{"formula": "near-interface Si vacancy in Si₃N₄/Si(001)", "case": "distance to interface 2: 3.8 Å, within Si, site coordination: 4 Si, Fermi level: Si VBM, reference phase: Si", "xc": "HSE06", "remark": "one site in one model; includes a wider rearrangement of the stack; not checked against measurements", "defect formation energy E_f for q = 0 [eV]": 3.25, "defect formation energy E_f for q = -1 [eV]": 3.93, "defect formation energy E_f for q = -2 [eV]": 5.19}
{"formula": "amorphous InGaZnO4 of low density (5.53 g/cm³)", "case": "O atom (neighbours Ga at 1.82 Å (which has 4 O), Zn at 1.95 Å (4 O), Ga at 1.96 Å (3 O); 3.04 Å from the defect) at an O vacancy (charge 0; the missing O was bonded to 1 In and 2 Ga; nearest metals Ga at 1.5 Å, In at 1.7 Å, Ga at 2.5 Å, Zn at 3.3 Å and In at 3.4 Å)", "xc": "HSE06 on r2SCAN geometries", "remark": "such values missed their lab check; a learned potential made the glass", "¹⁷O NMR quadrupolar coupling parameter C_Q [MHz]": 4.94, "asymmetry η_Q of the quadrupole coupling tensor": 0.52}
{"formula": "vdW bilayer of InSe with zero twist angle and AbbA BccB stacking", "case": "out-of-plane pressure of 1 GPa, stacking labeled bottom to top, anions in uppercase", "xc": "HSE06-D3(BJ) on r2SCAN+rVV10 geometries", "remark": "not checked against measurements", "electrostatic potential jump from the vacuum below to the vacuum above [mV]": -1.4}
{"formula": "NH₂/NH-terminated amorphous Si₃N₄ (4.3 NH₂/nm², 4.3 NH/nm²)", "case": "reaction C5H7O2* + H* → Hacac at a full inhibitor layer of acetylacetone (enol) (bound by Hacac + NH2* → C5H7O2* + NH3; 3.4 per nm²), A = 1.16 nm² per cell", "xc": "transition-state theory on HSE06-D3(BJ)//r2SCAN+rVV10", "remark": "r2SCAN+rVV10 missed its lab check on layers' densities and losses; a higher saddle may lie on the way; from a constrained structure, not a true saddle; its edge-sharing tetrahedra may be unusually reactive; one patch of a glass that a learned potential made; the slab has a lower form; with estimated vibrations", "Arrhenius activation energy in the forward direction at 250 °C [eV]": 4.46, "base-10 logarithm of the forward rate constant in s⁻¹ at 250 °C": -29.5}
{"formula": "alpha-gallium nitride", "case": "gallium-site rhodium, q = +2, defect density 1×10²⁰ cm⁻³, without phonon-carrier scattering, orientational average", "xc": "HSE06 (partly with r2SCAN force constants) + T-matrix and Boltzmann transport", "remark": "the same calculation in r2SCAN missed its lab check on dopants that give free carriers; from a small supercell, whose images affect the defect strongly", "κ_lat at room temperature with the defects modeled as pure mass disorder [W/m-K]": 190}
{"formula": "amorphous Al₂O₃ with 7.2 OH per 100 Å² of surface", "case": "reaction O-H* + MoO2Cl2 → O-MoO2Cl* + HCl at a full inhibitor layer of butylamine (bound by BuNH2 + OH* → C4H10N* + H2O; 3.6 per nm²), less one molecule per cell,, supercell area 1.11 nm², p_gas = 10 Pa", "xc": "transition-state theory on optB88-vdW//r2SCAN+rVV10", "remark": "not checked against measurements; one patch of a glass that a learned potential made; the separated products may be too high; the slab has a lower form; with estimated vibrations", "k_B T² d ln k_des/dT for the gaseous product at 400 °C [eV]": 0.66, "lg(k_des/s⁻¹) for gaseous product desorption, T = 400 °C": 10.8}
{"formula": "[ZnF₂(H₂O)₄] species in an aqueous medium", "case": "six-coordinate octahedral, total spin 0", "xc": "ωB97M-V/SMD//B3LYP-D4 with no outer waters", "HOMO energy level (E_HOMO) [eV]": -10.837, "E(LUMO) (may correspond to a diffuse state) [eV]": 0.611, "continuum solvation energy [kJ/mol]": -162.0, "dipole moment μ [D]": 5.42}
{"formula": "the Y vacancy on Y-terminated CrB-type YSi(010)", "case": "ideal cut, lowest-energy termination", "xc": "PBEsol", "remark": "the same calculation in r2SCAN missed its lab check on pure metals' adatoms; this ideal face wouldn't be stable in equilibrium", "activation energy for migration along [001] [eV]": 2.79, "sum of formation and migration energies for diffusion along [001], stoichiometric composition at 300 °C [eV]": 3.54, "migration energy barrier transverse to [001] [eV]": 2.87, "E_f + E_m, diffusion ⊥ [001], stoichiometric, 300 °C [eV]": 3.62}
{"formula": "gas-phase dissociation MoCl5(OMe2)⁻ → MoCl4(OMe2) + Cl⁻", "xc": "ωB97M-V//ωB97X-D3(BJ)", "remark": "not checked against measurements; far from the other functionals", "dissociation energy at 0 K [eV]": 2.15}
{"formula": "amorphous SiO₂ with 4.1 OH per 100 Å² of surface", "case": "reaction [C5H13O2Si]* + Ru(chd)(CO)3 → [C5H13O2Si]Ru(chd)(CO)2* + CO (Ru(chd)(CO)3 = tricarbonyl(1,3-cyclohexadiene)ruthenium) at a full inhibitor layer of trimethoxy(propyl)silane (bound by Si(nPr)(OMe)3 + H* → SiC5H13O2* + CH4O; 2.8 per nm²), less one molecule per cell,, supercell area 1.45 nm², p_gas = 10 Pa", "xc": "transition-state theory on optB88-vdW//r2SCAN+rVV10", "remark": "not checked against measurements; an unconfirmed saddle; one patch of a glass that a learned potential made; the slab has a lower form; with estimated vibrations", "log10 of the first-order rate constant for reaction of the adsorbed species, in s⁻¹, at 250 °C": -5.3}
{"formula": "Hf₀.₅Zr₀.₅O₂ (Pca2₁) doped with Ti at 6.25% of the cation sublattice", "case": "(001) film, 0% biaxial strain, Hf₁₅Zr₁₅Ti₂O₆₄ SQS cell, homogeneous polarization switching via Pbcm with O crossing the cation planes", "xc": "LDA", "remark": "not checked against measurements", "barrier height for polarization switching [meV per formula unit]": 136.1, "ΔE between final and initial polarization states, E_final − E_initial, with dopants kept on their original sites [meV per formula unit]": 0.2, "P_s along c (ΔP/2) [μC/cm2]": 67.0}
{"formula": "charge-compensated Y-doped tetragonal Hf₀.₅Zr₀.₅O₂ (P42/nmc) with Y on 12.5% of cation sites and vacancies on 3.12% of O sites", "case": "epitaxial constraint: polar phase (001), biaxial strain +2%, orientation of lowest energy for this phase, 1 SQS, Hf₁₄Zr₁₄Y₄O₆₂", "xc": "r2SCAN", "remark": "not checked against measurements; the tetragonal cell is distorted, and is tetragonal only on average", "pseudocubic lattice parameter, shortest axis [angstrom]": 5.090, "intermediate pseudocubic lattice constant [angstrom]": 5.192, "long-axis lattice parameter of the pseudocubic cell [angstrom]": 5.378}
{"formula": "clean (110) facet of Mo", "case": "bis(ethylcyclopentadienyl)ruthenium adsorbed on a full inhibitor layer of trimethoxy(propyl)silane (bound by Si(nPr)(OMe)3 → SiC5H13O2* + CH2O* + ½ H2; 2.0 per nm²), supercell area 1.54 nm², p_gas = 10 Pa", "xc": "transition-state theory on r2SCAN+rVV10", "remark": "not checked against measurements; with estimated vibrations", "base-10 logarithm of the equilibrium fractional coverage of the intact adsorbate at 250 °C, without reactions": -7.6}
{"formula": "ruthenium (Ru)", "sg": "Fm3̄m", "case": "γ-line for a rigid shift of 1/2[11̄0] on the (111) plane", "xc": "PBEsol on r2SCAN geometries", "remark": "not checked against measurements; the true top may lie between two points", "unstable stacking-fault energy, also relaxed sideways [mJ/m²]": 585}
{"formula": "4H-silicon carbide", "sg": "P6₃mc", "case": "silicon-site arsenic complexed with a vacancy on the silicon sublattice, 4H polytype, charge -2, spin 1/2, on the quasi-cubic site of Si and the quasi-cubic site of Si, about C1 symmetry, nucleus: Si with 4 C at 1.83 to 1.90 Å, 1.83 Å from the atom with the most spin", "xc": "HSE06", "remark": "the isotropic part lacks core polarization", "²⁹Si A-tensor principal component of least magnitude [MHz]": 33.0, "²⁹Si hyperfine parameter A_2 (principal values ordered by magnitude) [MHz]": 33.4, "²⁹Si principal hyperfine coupling constant of largest magnitude [MHz]": 35.7}
{"formula": "nickel monosilicide (NiSi)", "sg": "Pnma", "case": "nickel-site cobalt", "xc": "r2SCAN", "QTAIM atomic charge q(Co) [e]": -0.60, "Co site moment, m(Co) [μ_B]": 0.0, "relaxation volume ΔV_rel [Å^3]": -1.1, "minimum Co-Si distance [angstrom]": 2.24, "minimum Co-Ni distance [angstrom]": 2.64}
{"formula": "gas-phase reaction Si(SiH3)Cl3 → Si(SiH3)Cl2 + Cl", "xc": "ωB97M-V//PBE0-D3(BJ)", "bond dissociation enthalpy (BDE) at 298 K [kJ/mol]": 453.7, "reaction Gibbs energy, Δ_rG, at T = 298 K and p = 1 bar [kJ/mol]": 409, "reaction Gibbs energy, Δ_rG, at T = 500 K and p = 1 bar [kJ/mol]": 378, "reaction Gibbs energy, Δ_rG, at T = 700 K and p = 1 bar [kJ/mol]": 347}
{"formula": "bare C54-TiSi2(001)", "case": "HfCl4 adsorbed on a full inhibitor layer of (dimethylamino)trimethylsilane (bound by SiMe3(NMe2) → SiC3H9* + C2H6N*; 1.3 per nm²), 1.57 nm² cell", "xc": "transition-state theory on optB88-vdW//r2SCAN+rVV10", "remark": "not checked against measurements; it binds more strongly between the inhibitors; the slab has a lower form; with estimated vibrations", "Arrhenius activation energy of molecular desorption at 250 °C [eV]": 0.57, "log10(k_des/s⁻¹) for molecular desorption at 150 °C": 10.9, "log10(k_des/s⁻¹) for molecular desorption at 250 °C": 12.2, "log10(k_des/s⁻¹) for molecular desorption at 350 °C": 13.0}
{"formula": "monoclinic (P21/c) Hf0.5Zr0.5O2 with La on 6.25% of the cation sites and compensating vacancies on 1.56% of the O sites", "case": "clamped to the polar phase's (001) plane at +3% biaxial strain, in its own lowest orientation, one quasi-random Hf15Zr15La2O63 cell", "xc": "PBEsol", "remark": "not checked against measurements", "mean static k value at fixed strain": 20.7, "out-of-plane static dielectric constant at constant strain, long and twofold axes lying in the film plane": 22.9, "mean optical dielectric constant": 5.07, "lowest eigenvalue of the clamped static dielectric tensor": 17.8, "intermediate principal clamped static permittivity ε^S": 21.5, "largest principal static dielectric constant at fixed strain": 23.0}
{"formula": "unsupported 8-cation-layer (011) slab cleaved from ferroelectric o-HfO₂ (Pca21)", "case": "polar axis ∥ c, 1×2 cell (74 Å²), F⁻ added on the (+) face and O→F substitution on the (−) face, 1 each per cell", "xc": "r2SCAN on r2SCAN+rVV10 geometries", "remark": "not checked against measurements; includes the effect of the field from its faces' net charge; rough, as the bare film leaves this phase", "ΔE per added surface charge pair vs. the bare slab (HF consumed, H₂O released, ΔE < 0 is favorable) [eV]": -1.135}
{"formula": "decomposition of adsorbed Al(C₂H₅)₂ to adsorbed Al(C₂H₅) and adsorbed C₂H₅ on Al/Sc-terminated Al₃Sc(111)", "xc": "harmonic transition-state theory on optB88-vdW//rev-vdW-DF2", "remark": "the same calculation in rev-vdW-DF2 missed its lab check on barriers", "log10 of the forward rate constant in s⁻¹ at 200 °C": 3.4, "log10 of the forward rate constant in s⁻¹ at 300 °C": 4.9, "log10 of the forward rate constant in s⁻¹ at 400 °C": 6.0, "log10 k_b (s⁻¹ per site, unit coverages) at 300 °C": 6.0}
{"formula": "uncovered (0001) face of cobalt", "case": "intact adsorbed HCOOH, 1.19 nm⁻² coverage", "xc": "r2SCAN on r2SCAN+rVV10 geometries", "work function (WF) of the surface with the adsorbed species [eV]": 4.70}
{"formula": "4H-SiC (P63mc) with In on 2.08% of the Si sites (1.0×10²¹ cm⁻³)", "case": "periodic array of neutral dopants, site beside 4 C (hexagonal), at the undoped r2SCAN lattice, site symmetry 3m", "xc": "r2SCAN", "remark": "the same calculation in HSE06 missed its lab check; another form is close in energy, and other methods may prefer it", "relative SOC shift of the hole optical mass in the pristine crystal under equivalent rigid-band hole doping [%]": 0.0}
{"formula": "lone Mo ad-atom on Ir(110)", "xc": "transition-state theory on RPBE with PBEsol's prefactor", "remark": "the same calculation in r2SCAN+rVV10 missed its lab check on barriers; the prefactor is assumed, and may be tenfold off", "rate constant k_ex(25 °C) per path for exchange with a surface atom [s⁻¹]": 0.032, "rate constant k_ex(100 °C) per path for exchange with a surface atom [s⁻¹]": 18, "rate constant k_ex(250 °C) per path for exchange with a surface atom [s⁻¹]": 26000, "rate constant k_ex(400 °C) per path for exchange with a surface atom [s⁻¹]": 1.4e+06}
{"formula": "Ia-3 phase of In₂O₃ with tin incorporated at 1.56% of its indium sites (4.8×10²⁰ dopants per cm³)", "case": "charge-neutral periodic doping, site bonded to 6 oxygen atoms, cell fixed to the undoped r2SCAN lattice, dopant site symmetry -3, no spin-orbit interaction", "xc": "LAK on r2SCAN geometries", "remark": "not checked against measurements; another form is close in energy, and other methods may prefer it", "electron–dopant scattering potential (rms matrix element × cell volume) for states 0.54 Å⁻¹ apart and 0.99 eV from the band edge [eV Å³]": 47}
{"formula": "the hcp Re(0001) / fcc Rh(111) junction", "case": "listed from the bottom up, strained by up to 1.3%, close-packed rows parallel", "xc": "PBEsol + Landauer transport", "remark": "the same calculation in r2SCAN missed its lab check; an idealized interface", "resistance–area product (RA) [fΩ m²]": 1.22, "average electron reflection coefficient, incident from the bottom Re [%]": 64.8, "average reflection probability R for electrons incident from the upper Rh side [%]": 73.9, "Landauer conductance per unit area [×10¹⁵ S/m²]": 0.5675}
{"formula": "Bi single atom + 2 V_S2 (adjacent columns) in free-standing 1H-WS₂ monolayer", "xc": "HSE06+rVV10 on r2SCAN+rVV10 geometries", "remark": "the same calculation in r2SCAN+rVV10 missed its lab check; a lower state that displaces an atom of the sheet isn't counted", "adsorption energy at the most stable site, relative to the isolated atom (positive = bound) [eV]": 3.28, "energy at the global minimum site vs. adatom on the pristine sheet [eV]": -2.96}
{"formula": "neutral Ne atom interacting with a neutral Sc atom in vacuum", "case": "lowest state identified, negative values mean the scandium end is negative", "xc": "scalar-relativistic r2SCAN", "μ(R = 0.4 Å) [D]": 1.04, "μ(R = 0.45 Å) [D]": 1.70, "μ(R = 0.5 Å) [D]": 1.23, "μ(R = 0.6 Å) [D]": 0.99, "μ(R = 0.7 Å) [D]": 1.06, "μ(R = 0.8 Å) [D]": 0.34}
{"formula": "gas-phase reaction SiCl(CH3)3 + Si(NH2)(OSiH3)3 → Si(CH3)3(NH2) + SiCl(OSiH3)3", "case": "second reactant: a molecular model of an amino group on oxide; surface modeled: silicon oxynitride", "xc": "PBE0-D3(BJ)//ωB97X-D3(BJ)", "remark": "not checked against measurements", "TS enthalpy at 298 K relative to separated reactants (singlet pathway, step 1 of 2) [kJ/mol]": 73.1}
{"formula": "amorphous phase of In-Ga-Zn-O with 2:1:1 cation stoichiometry", "case": "In atom (bonded to 6 O at 2.08 to 2.41 Å), quenched, defect-free, sample ID 2", "xc": "HSE06 on r2SCAN geometries", "remark": "such values missed their lab check, which had only other elements; a learned potential made the glass", "¹¹⁵In NQCC (C_Q) [MHz]": -260}
{"formula": "Nb₂LaRb₂O₇", "sg": "Cmcm", "case": "structure relaxed with r2SCAN, axes chosen so that a > b > c", "xc": "HSE06", "ballistic conductance per unit area across the (111) plane [×10¹⁵ S/m²]": 0.188}
{"formula": "β1-AlCu₃", "sg": "Fm3̄m", "case": "structure optimized with r2SCAN", "xc": "r2SCAN", "remark": "the lattice has imaginary phonons at 295 K in one or more functionals", "product of bulk resistivity and electron mean free path, ρ₀λ, for constant mean free path [×10⁻¹⁶ Ω m²]": 7.16}